Calculated properties

At the ωB97M-V/SMD//B3LYP-D4 with 12 explicit outer waters level, [Hf(HPO<sub>4</sub>)(OH)<sub>4</sub>(H<sub>2</sub>O)]²⁻(aq) + H<sub>3</sub>PO<sub>4</sub>(aq) ⇌ [Hf(HPO<sub>4</sub>)(H<sub>2</sub>PO<sub>4</sub>)(OH)<sub>3</sub>(H<sub>2</sub>O)]²⁻(aq) + H<sub>2</sub>O (ligand, in any protonation state: phosphate) (remark: not checked against measurements, and ωB97M-V/SMD's mean absolute error on binding constants is 2.5 log units) shows a common logarithm of the reaction equilibrium constant at 25 °C of 6.4 and a standard reaction Gibbs energy at 25 °C of -36.7 kJ mol⁻¹.

At the r2SCAN-D4/SMD//B3LYP-D4 with 12 explicit outer waters level, the uptake of one C<sub>6</sub>H<sub>9</sub>NO<sub>6</sub> molecule by [Hf(OH)<sub>4</sub>(H<sub>2</sub>O)<sub>2</sub>](aq) to produce [Hf(C<sub>6</sub>H<sub>6</sub>NO<sub>6</sub>)(OH)(H<sub>2</sub>O)<sub>3</sub>](aq) with loss of 2 H<sub>2</sub>O (ligand, in any protonation state: nitrilotriacetate) (remark: not checked against measurements, and ωB97M-V/SMD's mean absolute error on binding constants is 2.5 log units; a structure keeps a stray imaginary mode) shows a common logarithm of the reaction equilibrium constant at 25 °C of 14.8.

At the ωB97M-V/C-PCM//B3LYP-D4 with no outer waters level, the reaction [WO<sub>4</sub>]²⁻ + C<sub>6</sub>H<sub>6</sub>O<sub>3</sub> ⇌ [WO<sub>3</sub>(C<sub>6</sub>H<sub>5</sub>O<sub>3</sub>)(OH)]²⁻ in aqueous solution (ligand, in any protonation state: maltolate) (remark: not checked against measurements, and ωB97M-V/SMD's mean absolute error on binding constants is 9.3 log units) shows a common logarithm of the reaction equilibrium constant at 25 °C of -2.8.

According to PBE0-D3(BJ)/SMD//B3LYP-D4 with no outer waters and a literature proton hydration energy, the aqueous equilibrium [MoO(OH)3(H2O)] + HSO4⁻ + H⁺ ⇌ [MoO(SO4)(OH)(H2O)3] (ligand, in any protonation state: sulfate) (remark: not checked against measurements, and ωB97M-V/SMD's mean absolute error on binding constants is 9.3 log units) has a common logarithm of the reaction equilibrium constant at 25 °C of 1.3.

At the LC-ωPBE-D3(BJ)/SMD//B3LYP-D4 with no outer waters level, the aqueous equilibrium [VO(C2HO4)(OH)(H2O)2]⁺ + C2H2O4 ⇌ [VO(C2HO4)(C2H2O4)(OH)(H2O)2]⁺ (ligand, in any protonation state: oxalate) (remark: not checked against measurements, and ωB97M-V/SMD's mean absolute error on binding constants is 9.3 log units) shows a common logarithm of the reaction equilibrium constant at 25 °C of -4.3.

At the ωB97M-V/SMD//B3LYP-D4 with 12 explicit outer waters level, the aqueous ligand substitution [Pt(OH)<sub>4</sub>(H<sub>2</sub>O)<sub>2</sub>] + C<sub>3</sub>H<sub>4</sub>N<sub>2</sub> → [Pt(C<sub>3</sub>H<sub>4</sub>N<sub>2</sub>)(OH)<sub>4</sub>(H<sub>2</sub>O)] + H<sub>2</sub>O (ligand, in any protonation state: imidazole) (remark: not checked against measurements, and ωB97M-V/SMD's mean absolute error on binding constants is 2.5 log units) shows a common logarithm of the reaction equilibrium constant at 25 °C of 10.6 and a standard reaction Gibbs energy at 25 °C of -60.7 kJ mol⁻¹.

According to ωB97M-V/SMD//B3LYP-D4 with 12 explicit outer waters, the uptake of one C<sub>2</sub>H<sub>5</sub>NO<sub>2</sub> molecule by [Mo(OH)<sub>4</sub>(H<sub>2</sub>O)<sub>2</sub>](aq) to produce [Mo(C<sub>2</sub>H<sub>4</sub>NO<sub>2</sub>)(OH)<sub>3</sub>(H<sub>2</sub>O)](aq) with loss of 2 H<sub>2</sub>O (ligand, in any protonation state: glycinate) (remark: not checked against measurements, and ωB97M-V/SMD's mean absolute error on binding constants is 2.5 log units) has a common logarithm of the reaction equilibrium constant at 25 °C of 4.3 and a standard reaction Gibbs energy at 25 °C of -24.3 kJ mol⁻¹.

At the ωB97M-V/SMD//B3LYP-D4 with no outer waters level, the aqueous equilibrium [MoO(OH)3(H2O)] + C4H6O6 ⇌ [MoO(C4H4O6)(OH)(H2O)2] + H2O (ligand, in any protonation state: L-tartrate) (remark: not checked against measurements, and ωB97M-V/SMD's mean absolute error on binding constants is 9.3 log units) shows a common logarithm of the reaction equilibrium constant at 25 °C of 4.0 and a standard reaction Gibbs energy at 25 °C of -23.0 kJ mol⁻¹.

According to PBE0-D3(BJ)/SMD//B3LYP-D4 with no outer waters, [WO<sub>4</sub>]²⁻(aq) + C<sub>2</sub>H<sub>5</sub>NO<sub>2</sub>(aq) ⇌ [WO<sub>3</sub>(C<sub>2</sub>H<sub>3</sub>NO<sub>2</sub>)]²⁻(aq) + H<sub>2</sub>O (ligand, in any protonation state: acetohydroxamate) (remark: not checked against measurements, and ωB97M-V/SMD's mean absolute error on binding constants is 9.3 log units) has a common logarithm of the reaction equilibrium constant at 25 °C of 0.8.

According to LC-ωPBE-D3(BJ)/SMD//B3LYP-D4 with no outer waters, the reaction [WO<sub>4</sub>]²⁻ + C<sub>9</sub>H<sub>7</sub>NO ⇌ [WO<sub>3</sub>(C<sub>9</sub>H<sub>6</sub>NO)(OH)]²⁻ in aqueous solution (ligand, in any protonation state: 8-hydroxyquinolinate) (remark: not checked against measurements, and ωB97M-V/SMD's mean absolute error on binding constants is 9.3 log units) has a common logarithm of the reaction equilibrium constant at 25 °C of -2.0.

At the PBE0-D3(BJ)/SMD//B3LYP-D4 with no outer waters level, the uptake of one C<sub>9</sub>H<sub>7</sub>NO molecule by [Zr(OH)<sub>4</sub>(H<sub>2</sub>O)<sub>2</sub>](aq) to produce [Zr(C<sub>9</sub>H<sub>6</sub>NO)(OH)<sub>3</sub>(H<sub>2</sub>O)](aq) with loss of 2 H<sub>2</sub>O (ligand, in any protonation state: 8-hydroxyquinolinate) (remark: not checked against measurements, and ωB97M-V/SMD's mean absolute error on binding constants is 9.3 log units) shows a common logarithm of the reaction equilibrium constant at 25 °C of 8.0.

According to ωB97M-V/C-PCM//B3LYP-D4 with no outer waters, the formation of [WO(C4H4O6)(OH)(H2O)] from [WO(OH)3(H2O)2] and C4H6O6 in aqueous solution with release of 3 H2O (ligand, in any protonation state: L-tartrate) (remark: not checked against measurements, and ωB97M-V/SMD's mean absolute error on binding constants is 9.3 log units) has a common logarithm of the reaction equilibrium constant at 25 °C of 2.7.

According to ωB97M-V/C-PCM//B3LYP-D4 with no outer waters, the aqueous ligand substitution [CrO<sub>2</sub>(OH)<sub>2</sub>] + C<sub>2</sub>H<sub>5</sub>NO<sub>2</sub> → [CrO<sub>3</sub>(C<sub>2</sub>H<sub>5</sub>NO<sub>2</sub>)] + H<sub>2</sub>O (ligand, in any protonation state: glycinate) (remark: not checked against measurements, and ωB97M-V/SMD's mean absolute error on binding constants is 9.3 log units) has a common logarithm of the reaction equilibrium constant at 25 °C of 4.4.

According to PBE0-D3(BJ)/SMD//B3LYP-D4 with 12 explicit outer waters, the reaction [Zr(OH)<sub>2</sub>(H<sub>2</sub>O)<sub>6</sub>]²⁺ + C<sub>7</sub>H<sub>6</sub>O<sub>3</sub> ⇌ [Zr(C<sub>7</sub>H<sub>4</sub>O<sub>3</sub>)(H<sub>2</sub>O)<sub>6</sub>]²⁺ + 2 H<sub>2</sub>O in aqueous solution (ligand, in any protonation state: salicylate) (remark: not checked against measurements, and ωB97M-V/SMD's mean absolute error on binding constants is 2.5 log units) has a common logarithm of the reaction equilibrium constant at 25 °C of 9.6.

At the DLPNO-CCSD(T)/CBS//B3LYP-D4 plus ωB97M-V/SMD solvation with no outer waters level, the aqueous equilibrium [VO2(OH)2]⁻ + C6H6O2 ⇌ [VO(C6H4O2)(OH)2(H2O)]⁻ (ligand, in any protonation state: catecholate) (remark: not checked against measurements, and ωB97M-V/SMD's mean absolute error on binding constants is 9.3 log units; a large T1 diagnostic) shows a common logarithm of the reaction equilibrium constant at 25 °C of -5.5.

At the ωB97M-V/SMD//B3LYP-D4 with no outer waters level, [TiO(OH)<sub>4</sub>]²⁻(aq) + C<sub>9</sub>H<sub>7</sub>NO(aq) ⇌ [TiO(C<sub>9</sub>H<sub>6</sub>NO)(OH)<sub>3</sub>]²⁻(aq) + H<sub>2</sub>O (ligand, in any protonation state: 8-hydroxyquinolinate) (remark: not checked against measurements, and ωB97M-V/SMD's mean absolute error on binding constants is 9.3 log units) shows a common logarithm of the reaction equilibrium constant at 25 °C of 4.4 and a standard reaction Gibbs energy at 25 °C of -24.9 kJ mol⁻¹.